Calculations on the vacancy-Ga pair (V_Si–Ga_Si) in elemental silicon (Si) (M_tot = 0 μ_B at q = +1, M_tot = 1 μ_B at q = 0) with DFT-r2SCAN yield a mass-weighted displacement ΔQ between charge states +1 and 0 of 2.37 amu^½ Å and a largest atomic displacement between the +1 and 0 charge states of 0.23 Å. With rev-vdW-DF2, we obtain for CH2CO_ads on iridium (211) a shortest interfacial C–Ir bond, adsorbate C to surface Ir of 2.02 Å, a C-H bond length of the adsorbed species of 1.10 Å, a C–C bond length in the adsorbate of 1.51 Å and a C-O bond length of the adsorbed species of 1.20 Å. With r2SCAN+rVV10, we obtain for the etch step *TiCl2 + HCl(g) → *TiCl2-Cl + H (on 1 O) (HCl splitting its H-Cl bond) on chlorinated rutile TiO2(110), with 2.6 terminal Cl and 2.6 bridging Cl per nm² (at a site where one Ti atom starts bonded to O at 1.83, O at 1.84, O at 1.96, O at 2.01, Cl at 2.47, Cl at 2.50 Å, 1.15 nm² cell) (remark: includes the strain of a crowded layer; other bonds change too; sensitive to the slab's thickness; the product isn't quite the equation's) a zero-point correction to ΔEr, infinitely separated reactants to product of 0.18 eV. With r2SCAN ΔSCF on HSE06 geometries, we obtain for an O atom (bonded to 1 Si at 1.68 Å and 2 Al at 1.91 to 1.99 Å; 1.8 Å from the defect's centre; 1.2 Å into the amorphous Al2O3 from the interface) at an O vacancy (charge 0; 0.2 Å into the amorphous Al2O3 from the interface) in a stack of Al2O3 on (001)-oriented Si (remark: atoms' shifts narrowly missed their lab check; one small model of the interface; includes a wider rearrangement of the stack) a core-level shift (CLS) of O 1s from its mean binding energy inside the pristine (defect-free) amorphous Al2O3 of -0.26 eV. Calculations on a substitutional Os impurity at the Si site (Os_Si) in β-trisilicon tetranitride (space group P63/m) (M_tot = 1 μ_B at q = -3, M_tot = 2 μ_B at q = -4) with DD-r2SCAN (remark: one charge is never the lowest (negative U); the spin is unsure; an unsure charge correction; such values missed their lab check) yield a full width at half maximum of the emission band at 0 K for hole capture at charge -4 of 0.53 eV. With vdW-DF2, we obtain for SiH4 adsorbed on bare Ru(10-10) (coverage 1.09 per nm², reacted: split into SiH (on Ru) and 3 × H (on Ru), 3 Si-H bonds opened) a closest bonding distance of adsorbate Si to surface Ru of 2.47 Å. Calculations on rock salt AlN with B on 8.33% of the cation sites (stress-free, one quasi-random Al44B4N48 cell) with DFT (LDA) (remark: the same calculation in r2SCAN+rVV10 missed its lab check) yield an energy relative to the wurtzite phase of 283.6 meV per formula unit. Calculations on the gas-phase dissociation c-C3H6⁺ → C3H5 (SMILES [CH]1CC1) + H⁺ (parent molecule: cyclopropane) with ωB97M-V//ωB97X-D3(BJ) (remark: not checked against measurements) yield a ΔE of dissociation at 0 K of 8.37 eV. Calculations on the aqueous cleavage of the Zn-O bond of Zn(OH)(H2O)2-OZn(OH)(H2O)2 (a cluster model of an oxide of In, Ga, Zn or Sn, such as IGZO or ITO) by H2O2 (keeping its O-O bond) (with 3 extra explicit water molecules and 1 M etchant, route where the new group first attaches to the metal) with PBE0-D3(BJ)/SMD//B3LYP-D4 (remark: this method missed its lab check; the metal has fewer neighbors than in many solids, so may react far more easily than its film; the metal may hold too few waters; ωB97M-V's barriers on metals are below measured ones; forms with a further bridge, which can be much lower, were left out) yield a Gibbs free energy barrier at 25 °C (largest rise from the reactants or any preceding minimum) of 35.6 kJ mol⁻¹ and a log10 of the pseudo-first-order Eyring rate constant per bond in s⁻¹ at 25 °C and 1 mol/L etchant of 6.6. Calculations on Bi on Ge's site at the coherent twin boundary on (111) in Ge (space group Fd-3m) (charge 0, with its carrier, as in a heavily doped crystal) with HSE06 on r2SCAN geometries (VASP) (remark: not checked against measurements; the cell has little or no gap) yield a ΔE_seg (site adjacent to the fault plane, nearest position, negative = segregation favored) of -0.069 eV. With PBE0-D3(BJ)/SMD//B3LYP-D4, we obtain for the aqueous cleavage of the In-N bond of In(OH)F(H2O)-NHIn(OH)2(H2O) (a cluster model of InN) by water (3 further explicit waters, in pure water, hydrolysis) (remark: this method missed its lab check; includes the metal's uptake of water; the metal may hold too few waters; forms with a further bridge, which can be much lower, were left out) a G_rel of the reactant complex (RC) at 25 °C, with the infinitely separated reactants set to zero of -26.9 kJ mol⁻¹, a Gibbs energy of activation Δ‡G from separated reactants (indium–nitrogen bond cleavage, T = 25 °C) of 36.3 kJ mol⁻¹ and a Gibbs free energy of the product complex relative to the separated reactants at 25 °C of -41.9 kJ mol⁻¹. Calculations on a Ga atom (bonded to 4 O; 3.68 Å from the defect) at an O vacancy (charge +2; the missing O was bonded to 1 Ga and 2 Zn; nearest metals Ga at 1.8 Å, Zn at 2.1 Å, Zn at 2.2 Å, Ga at 3.2 Å and Zn at 3.5 Å) in amorphous Ga-Zn mixed oxide with a molar Ga-to-Zn ratio of 1:1 with DFT-r2SCAN (remark: such values missed their lab check; a learned potential made the glass) yield a ⁷¹Ga quadrupole coupling C_Q (eQV_zz/h) of -20.9 MHz and an EFG asymmetry parameter η of 0.71. Calculations on an O atom (bonded to 1 In and 2 Ga at 1.82 to 2.24 Å) in amorphous In-Ga-Zn oxide (In:Ga:Zn = 4:2:3) (defect-free, quenched sample 4) with LAK on r2SCAN geometries (remark: such values missed their lab check; a learned potential made the glass) yield a ¹⁷O quadrupole coupling C_Q (eQV_zz/h) of 4.82 MHz. Calculations on the reaction SiH2Cl2(g) + H* → SiH2Cl* + HCl(g) (exchange with a surface group; the two bonds swap partners) at a surface C atom on 4H-SiC(000-1):H surface (simulation cell of area 0.98 nm²) with r2SCAN+rVV10 yield a Δμz per cell at the TS relative to the surface before reaction (z along the outward normal) of -0.81 e Å and a post-step minus pre-step surface dipole moment per cell (outward positive, any released gas excluded) of -0.35 e Å. With LAK on r2SCAN geometries, we obtain for an In atom (neighbours O at 2.04, 2.11, 2.16, 2.24 and 2.26 Å; H at 2.13 Å; nearest metal Zn at 3.04 Å; 2.13 Å from the defect) at an O vacancy holding two H (charge +1; as two H on metals; the missing O was bonded to 3 In and 1 Zn; nearest metals Zn at 1.7 Å, In at 2.3 Å, In at 2.3 Å, In at 2.5 Å and Zn at 3.0 Å) in amorphous-phase InGaZnO4 (remark: a learned potential made the glass; the structure isn't a minimum in HSE06; this form is never the stable one in HSE06) a s contribution to the local spin moment in the PAW sphere of 0.001 electrons, a np↑ − np↓ within the atomic PAW sphere of 0.007 electrons and an on-site d spin population (PAW sphere) of 0.011 electrons. Calculations on a Zn atom (bonded to 4 O at 1.90 to 2.25 Å) in amorphous Ga-Zn mixed oxide with a molar Ga-to-Zn ratio of 1:2 (defect-free, melt-quenched sample 2) with HSE06 on r2SCAN geometries (remark: such values missed their lab check; a learned potential made the glass) yield a ⁶⁷Zn quadrupolar coupling constant C_Q of -27.0 MHz. With DFT-r2SCAN, we obtain for an O atom (bonded to 4 In; 2.73 Å from the defect) at interstitial H (charge -1; as a hydroxyl; nearest metals In at 2.4 Å, In at 2.6 Å, In at 2.6 Å, In at 2.9 Å and In at 3.0 Å) in amorphous In-Zn oxide (In:Zn = 5:1) (remark: such values missed their lab check; a learned potential made the glass; it may ionize in a larger cell; metals trap two of the electrons, and in HSE06 such forms are almost never as stable as charge +1; includes a lasting rearrangement of the glass) a ¹⁷O quadrupole coupling C_Q (eQV_zz/h) of -2.15 MHz and an EFG asymmetry parameter η of 0.36. With r2SCAN+rVV10, we obtain for the reaction O(surface) + 2 HCl(g) → 2 Cl(surface) + H2O(g) on RuO2(110) from a bare start, with 0.9 O per nm² substituted, each by 2 Cl (cell area 1.18 nm²) (remark: not checked against measurements) an avg. reaction energy, zero to current coverage of -2.40 eV. With r2SCAN+rVV10, we obtain for antipolar orthorhombic (Pbca) Hf0.5Zr0.5O2 with Gd on 6.25% of the cation sites and F on 3.12% of the anion sites (stress-free, one quasi-random Hf15Zr15Gd2O62F2 cell) a V per cation of 33.75 Å^3. With TASK on r2SCAN geometries, we obtain for heavily doped GaAs (F-43m) with 1.56% substitution of As by Ge ([Ge] = 3.4×10²⁰ cm⁻³) (neutral dopants arranged periodically, fixed undoped r2SCAN cell, without spin-orbit interaction) (remark: not checked against measurements) a VBM position above EF of 0.144 eV and a depth of the Fermi level below the CBM of 1.635 eV. Calculations on O at the Ru(0001)/TiN(001) coincidence interface (interfacial solute density of one atom per 1.01 nm², 16:11 surface cells in coincidence at 4.3°, TiN side strained by 3.1% and -0.2%) with DFT-PBEsol (remark: the same calculation in r2SCAN missed its lab check; an idealized interface, with no sites tried inside the TiN) yield a free-surface minus interface segregation energy per solute atom (Rice-Wang, negative = embrittling), with the solute on the TiN fracture surface of -1.73 eV. Calculations on the gas-phase dissociation SnMe3(NC4H8) → SnMe3 + NC4H8 (ligand: pyrrolidino) with PBE0-D3(BJ)//ωB97X-D3(BJ) (remark: not checked against measurements) yield a bond dissociation energy (BDE) at 0 K of 2.54 eV. Calculations on the second transition state in the aqueous cleavage of the Si-N bond of Si(NH2)F2-N(SiH3)2 (a cluster model of silicon nitride) by HF2⁻ (3 further explicit waters, etchant at 1 mol/L, associative path; at this point: 2 H transfers) with ωB97M-V/SMD//B3LYP-D4 yield a Si(central)–N(leaving) Wiberg index of 0.74, an IAO charge on the central Si atom of 1.93 e and an intrinsic atomic orbital (IAO) charge of the departing nitrogen of -1.32 e. With DFT-r2SCAN, we obtain for a free-standing 1.84 nm thick (010) film of NiSi (space group Pnma) (11 atomic layers, with 3.5 O atoms/nm² adsorbed in an ordered layer on the top face) (remark: this method missed its lab check on elements' work functions) a mean work function φ (upper and lower surfaces) of 4.93 eV.